reaction Ru(CH2)Cp(CO)2* → RuCp(CO)2* + CH2* on Ru(0001) by rev-vdW-DF2 (remark: this method missed its lab check) → intrinsic activation energy of the surface step, from the adsorbed reactant 0.04 eV